Calculated properties

Q: What does r2SCAN molecular dynamics give for the recoil ejection of SiO3 from the surface of Si3N4(10-10) (β), bare then modified, 2 N ⟶ 3 O at 3.0 nm⁻² (kick along the outward normal to the group SiO3 as a whole with ligands that it shared with its neighbours, which has 1 Si-N and 3 O-Si bonds to the surface and whose Si lies 1.04 Å below the highest atom, 1.32 nm² cell at 0 K) (remark: not checked against measurements; a weaker kick sends it skimming sideways, and might free it in the end; the threshold for a recoil of one of its atoms alone could be quite different)?
A: The recoil energy at the ejection threshold is 25.9 eV and the recoil threshold in units of the frozen-atom removal energy is 1.43.

Task: estimate the DD-r2SCAN result for the complex formed by a H interstitial and substitutional O on the N site in wurtzite gallium(III) nitride (net spin 1 μB at charge +1 and 0 μB at charge 0, in a metastable form at charge 0) (remark: one charge is never the lowest (negative U); the pair isn't bound at some charges; such values missed their lab check).
Answer: emission linewidth at 0 K for hole capture by the 0 charge state 0.47 eV

Q: What does r2SCAN give for an α-In2Se3-type monolayer of In2Se2Te (Se-In-Te-In-Se from the bottom) (uniform polarization reversal at fixed lattice) (remark: not checked against measurements)?
A: The polarization switching barrier is 21.99 meV per 5-atom cell.

Task: estimate the rev-vdW-DF2 result for N2 adsorbed on Al/Co-terminated CoAl(110) precovered with 5.5 Al(CH3) per nm² (0.91 nm² cell).
Answer: nearest surface Co distance from adsorbate N 1.77 Å and intramolecular N–N bond length of the adsorbed species 1.13 Å

Task: estimate the r2SCAN result for the complex formed by a missing In atom and substitutional F on the O site in bixbyite indium sesquioxide (on the In site with 6 O neighbours at a mean 2.19 Å, net spin 1 μB at charge +1 and 0 μB at charge 0) (remark: one charge is never the lowest (negative U); a lower electronic state was found; the host also self-traps holes; such energies were too low in their lab check).
Answer: vertical transition energy for radiative hole capture, initial charge state 0 0.07 eV

Task: estimate the HISS result for a missing Hf atom in ordered Hf0.5Zr0.5O2 in Pc (net spin 0 μB at charge -2 and 1 μB at charge -3, in a metastable form at charge -3) (remark: a lower electronic state was found; one charge is never the lowest (negative U); such values missed their lab check).
Answer: reorganization energy in charge state -2, from the optimized geometry of charge state -3 3.64 eV

Task: estimate the r2SCAN result for (111) cleavage through a layer of interstitial Fe in cubic Si (silicon) in Fd-3m (1.95 Fe per nm² or 1 per 4 primitive cells of the plane, neutral cell, cut between atomic planes 2.36 Å apart, with Fe in the crystal before cleaving) (remark: on a k-mesh that may miss the band edges).
Answer: calculated electronic gap (incl. any defect levels) 0.25 eV

Task: estimate the r2SCAN+rVV10//rev-vdW-DF2 result for Ru(chd)(CO)3 adsorbed on Ru(10-15) precovered with 1.2 chd per nm² (1.69 nm² cell, chd: 1,3-cyclohexadiene) (remark: the same calculation in rev-vdW-DF2 missed its lab check on clean surfaces; an adsorbed state may be short-lived).
Answer: E_ads (negative if bound) -4.47 eV

Q: What does r2SCAN give for an O atom (bonded to 1 In and 2 Ga; 3.82 Å from the defect) at interstitial H (charge -1; as H on metal; nearest metals Ga at 1.6 Å, In at 2.0 Å, In at 3.3 Å, Ga at 3.4 Å and Ga at 3.5 Å) in indium gallium oxide (amorphous, 1 In per 5 Ga) (remark: such values missed their lab check; a learned potential made the glass; usually not the lowest form at this charge)?
A: The ¹⁷O C_Q is 4.65 MHz and the asymmetry η_Q of the quadrupole coupling tensor is 0.71.

Q: What does LAK on r2SCAN geometries give for an O atom (bonded to 3 Ga; 3.24 Å from the defect) at interstitial H (charge -1; as a hydroxyl; nearest metals Ga at 2.3 Å, Ga at 2.5 Å, Ga at 2.6 Å, Zn at 2.7 Å and Ga at 2.9 Å) in gallium zinc oxide (amorphous, 5 Ga per 1 Zn) (remark: such values missed their lab check; a learned potential made the glass; metals trap two of the electrons)?
A: The ¹⁷O C_Q is 4.16 MHz.

Q: What does r2SCAN-D4/SMD//B3LYP-D4 give for the breaking of the silicon-silicon bond in Si(SiH3)F2-SiH3 (a molecular model of silicon) by the OH⁻ ion in water (no further explicit waters, etchant at 1 mol/L, associative path) (remark: this method missed its lab check; in ωB97M-V/SMD it lies below a neighboring minimum, so is no barrier from that side; with so few waters the separated reactants lie too high, so the etchant seems too reactive)?
A: The TS3 free energy referenced to the free reactants (H transfer, 25 °C) is -100.4 kJ/mol.

Task: estimate the r2SCAN ΔSCF result for Be on Si's site next to Ti on Si's site in 4H-SiC in P63mc (4H polytype, charge -2, on the Si site with 4 C at 1.89 to 1.90 Å and the Si site with 4 C at 1.88 to 1.89 Å, atom: C with 2 Si at 1.81 Å, 1 Be at 1.91 Å and 1 Ti at 1.93 Å, 1.9 Å from the defect) (remark: such values missed their lab check).
Answer: ΔE_B(C 1s) relative to the same site in the perfect lattice -2.11 eV, ΔE_B(C 1s) relative to the perfect-crystal C site average -2.14 eV, initial-state component of the carbon 1s XPS chemical shift, referenced to the same crystallographic site in the defect-free host -1.87 eV and final-state contribution to the C 1s core-level shift relative to the same site in the perfect crystal -0.24 eV

Task: estimate the optB88-vdW//rev-vdW-DF2 result for Al(C2H5)2(acac) adsorbed on Al/Cu-terminated θ-CuAl2(101) (acac: acetylacetonate) (remark: the same calculation in rev-vdW-DF2 missed its lab check on binding energies).
Answer: Gibbs free energy change on adsorption (harmonic) at 200 °C and 10 Pa 0.20 eV, Gibbs free energy change on adsorption (harmonic) at 300 °C and 10 Pa 0.53 eV and Gibbs free energy change on adsorption (harmonic) at 400 °C and 10 Pa 0.86 eV

Q: What does HSE06 on r2SCAN+rVV10 geometries give for an isolated slab with 8 metal-atom layers built from bulk ferroelectric Pca21 HfO2 in the (011) orientation (polar axis c, with 1 × (OH⁻ added on the positive face and H⁺ added on the negative face) per 37 Å² cell) (remark: not checked against measurements; the bare film is only metastable; sensitive to the arrangement of H)?
A: The IP − IP_bare (each from the bulk valence band edge and averaged over both faces) is 0.54 eV.

Task: estimate the HSE06 result for substitutional Ir on the La site in hexagonal lanthanum(III) oxide (remark: spin-orbit coupling matters here, and is left out; less sure for a partly filled d or f shell; r2SCAN misplaces the host's 4f levels; a charge may not be stable; the host's gap may be too narrow).
Answer: (2+/+) charge transition level above the VBM 1.75 eV, (2+/+) charge transition level below the CBM 3.48 eV, (+/0) charge transition level above the VBM 1.86 eV and (+/0) charge transition level below the CBM 3.38 eV

Q: What does B3LYP-D4/C-PCM give for the second transition state in the aqueous cleavage of the Si-Si bond of Si(SiH3)2F-SiH3 (a cluster model of silicon) by OH⁻ with N(CH3)4⁺ (3 further explicit waters, etchant at 1 mol/L, its parts already together, associative path; at this point: Si-Si breaks and H transfer)?
A: The distance between the central Si and the leaving Si is 3.712 Å and the magnitude of the imaginary vibrational frequency is 52 cm⁻¹.

Task: estimate the PBEsol result for the band of the O-H stretch of weakly hydrogen-bonded OH bonded to Si (one mode per cell) at the reacting site before the step O-H* + O-Ru(C5H5)* → (O)2Ru* + CpH (earlier: RuCp2 binds at O-H and loses Cp as CpH) on amorphous SiO2 surface model (OH coverage = 4.1 nm⁻²) (1.5 nm² cell) (remark: not checked against measurements; one small patch, and a learned potential made the glass; rough, from few k-points).
Answer: IR intensity per cell summed over both in-plane directions 320 km/mol

Task: estimate the RPBE//rev-vdW-DF2 result for the reaction Ir(MeCp)(cod)* → Ir(cod)* + (MeCp)* on Ir(211) precovered with 5.5 H per nm² (1.82 nm² cell, cod: 1,5-cyclooctadiene) (remark: an adsorbate's ring lies on the surface, and has nearly left its metal; the reactant is unbound in this method, so this means little).
Answer: activation barrier relative to the adsorbed reactant 0.05 eV

Task: estimate the optB88-vdW//rev-vdW-DF2 result for AlH(CH3) on NiAl(110) (Al/Ni termination) precovered by N,N′-diisopropylacetamidinate at 1.2 per nm² (1.64 nm² cell, iPr-amd: N,N'-diisopropylacetamidinate) (remark: the same calculation in rev-vdW-DF2 missed its lab check on clean surfaces).
Answer: ΔE_form with Al(s) and CH4(g) as reference states -0.68 eV

Task: estimate the HSE06 result for interstitial H near the interface of pseudomorphic Ge on Si(001) (0.0 Å into the Si from interface 1, bonded to 1 Ge + 1 Si at charge +1, bonded to 1 Si at charge -1) (remark: one site in one model; a metastable level; this method missed its lab check).
Answer: E − E_v of Ge for the vertical +1 → 0 transition 0.16 eV, relaxation energy after the vertical transition from charge +1 to 0 0.03 eV, E − E_v of Ge for the vertical 0 → +1 transition 0.09 eV, relaxation energy after the vertical transition from charge 0 to +1 0.04 eV and configuration-coordinate difference ΔQ between the +1 and 0 charge states 0.9 amu^½ Å

Task: estimate the r2SCAN+rVV10 result for a B atom (bonded to 3 Cl, and to O of the surface) of intact adsorbed BCl3 on AlN(10-10), with one OH on each top Al and one H on each top N (coverage 1.08 per nm²) (remark: the surface is metastable, as it has a lower form; a bond of the surface opens).
Answer: shortest B–Cl bond 1.89 Å, length of the longest boron–chlorine bond 1.92 Å, B(adsorbate)-O(surface) bond distance 1.37 Å and z coordinate relative to the highest non-hydrogen atom of the slab without adsorbate 1.2 Å

Task: estimate the r2SCAN+rVV10 result for MgCp2 adsorbed on chlorinated rutile TiO2(110), with 2.6 terminal Cl and 2.6 bridging Cl per nm² (coverage 0.87 per nm², intact).
Answer: total Bader charge summed over the adsorbate atoms, net of nuclear charge 0.14 e and vacuum energy level shift on adsorption -0.68 eV

Task: estimate the result of a mean-field microkinetic model on r2SCAN+rVV10//rev-vdW-DF2 (worse than guessing on published processes) for thermal ALD of MoSi2 films on a (10-11)-oriented, Si-terminated hexagonal MoSi2 substrate by successive exposures to MoCl4 and SiH3CH3 (doses: 10 Pa for 2 s then 100 Pa for 10 s, with 5 s purges) (remark: this model missed its lab check; some by-products' volatility is assumed; saturation is unsure, as dense layers rebuild the surface; self-limited growth, off the film's composition, with solid C favoured).
Answer: net Mo deposition per ALD cycle at 300 °C 2.3 atoms/nm², net Si deposition per ALD cycle at 300 °C 1.8 atoms/nm², net Mo deposition per ALD cycle at 400 °C 4.1 atoms/nm² and net Si deposition per ALD cycle at 400 °C 1.4 atoms/nm²

Task: estimate the DD-r2SCAN result for substitutional F on the O site in cubic yttrium(III) oxide in Ia-3 (net spin 1 μB at charge 0 and 0 μB at charge -1, in a metastable form at charge -1) (remark: a lower electronic state was found; the host also self-traps holes; such values missed their lab check).
Answer: vertical transition energy for radiative hole capture, initial charge state -1 5.42 eV

Task: estimate the HSE06 result for interstitial Ag near the interface of amorphous HfO2 on amorphous InGaZn4O7 (3.7 Å into the amorphous InGaZn4O7 from interface 2, bonded to 4 O at charge +5, bonded to 3 O + 3 Zn at charge +1) (remark: one site in one model; the defect moves or rebonds away from this site; its depth differs with its charge).
Answer: integrated spin density in charge state +2 1 μ_B, shortest bond length of the Ag atom, to O, charge state +2 2.077 Å, IAO partial charge on Ag (charge state +2) 1.06 e and Hirshfeld spin moment of the Ag atom carrying the most spin, charge state +2 0.47 μ_B

Q: What does LDA give for defective rutile TiO2 with 4 Ti substituted by V and 1 additional Ti atom removed in a cell of 16 formula units (lowest arrangement found, stress-free, space group C2, the ideal rutile cell's axes a ≤ b) (remark: the same calculation in PBEsol on the r2SCAN+rVV10 structure missed its lab check)?
A: The optical dielectric constant ε_opt (E ∥ a) is 7.76, the clamped-ion permittivity along the b axis is 7.76 and the optical dielectric constant along the c axis is 8.44.

Q: What does HSE06-D3(BJ)//r2SCAN+rVV10 give for the etch step (*NH)(*O)Si(OH)2 + H2O(g) → (*NH)Si(OH)3 + *OH (H2O breaking the Si-O back bond, with a neighbouring group of the surface as the proton's relay; once the site has reacted with 1 H2O) on amorphous Si2N2O terminated with 1.7 NH2, 3.4 OH and 3.4 NH groups per nm² (at the Si that starts bonded to O at 1.62, O at 1.63, O at 1.66 and N at 1.71 Å, whose 1.66 Å bond breaks, 1.18 nm² cell) (remark: not checked against measurements; its edge-sharing tetrahedra may be unusually reactive; one patch of a glass that a learned potential made; one site of one small amorphous model; the surface is metastable, as it has a lower form)?
A: The reaction energy ΔE_r (product relative to isolated reactants) is 0.45 eV.

Q: What does r2SCAN give for an O atom (bonded to 1 In, 1 Ga and 1 Zn; 2.98 Å from the defect) at interstitial H (charge -1; as H on metal; nearest metals Ga at 1.5 Å, Ga at 2.6 Å, Ga at 2.6 Å, In at 2.9 Å and Zn at 3.2 Å) in amorphous InGaZnO_x (In/Ga/Zn molar ratio 1/4/1) (remark: not checked against measurements; a learned potential made the glass; usually not the lowest form at this charge; includes a lasting rearrangement of the glass; without the cell's charged background, about 0.2 eV higher per unit of positive charge; with the core hole its sign may differ)?
A: The initial-state O 1s core-level binding energy shift relative to the O average in the defect-free film is -0.29 eV and the defect-induced initial-state shift in the O 1s binding energy of the same atom is -0.13 eV.

Q: What does ωB97M-V/SMD//B3LYP-D4 give for TS3 (aqueous Si–N cleavage by HF2⁻, SiF3-NHBH2 cluster model of SiBN) (3 further explicit waters, etchant at 1 mol/L, associative path; at this point: Si-O forms and Si-N breaks)?
A: The WBI(Si–N_leaving) is 0.20, the intrinsic atomic orbital (IAO) charge on the Si center is 2.13 e and the IAO-derived partial atomic charge on the N being displaced is -0.82 e.

Task: estimate the HISS result for an O vacancy near the interface of amorphous La2O3 on amorphous SiO2 (1.8 Å into the amorphous La2O3 from interface 1, at a site bonded to 4 La) (remark: one site in one model; shallow levels aren't counted; the defect moves or rebonds away from this site; a lower structure may be missing).
Answer: stable charge state at the VBM of amorphous La2O3 2 e and q at E_F = E_CBM of amorphous La2O3 0.00 e

Q: What does RPBE on r2SCAN geometries give for diffusion of interstitial Re in orthorhombic ZrSi2 (zirconium disilicide) in Cmcm (axes c < a < b) (remark: not checked against measurements)?
A: The activation energy for migration within the (010) plane is 3.51 eV, the upper-bound activation energy for migration in three dimensions is 5.87 eV and the transition-state solution energy of Re, highest saddle, vs. elemental bulk Re is 4.16 eV.

Task: estimate the LC-ωPBE-D3(BJ)/SMD//B3LYP-D4 result for cleavage of the Si-C bond in Si(OH)3-C6H5 by aqueous F⁻, a cluster model for as-deposited and plasma-treated low-k dielectrics (3 further explicit waters, etchant at 1 mol/L, associative path) (remark: this method missed its lab check; the change with temperature is unreliable).
Answer: log10 of the per-bond transition state theory rate in s⁻¹ at 80 °C in 1 M etchant -11.1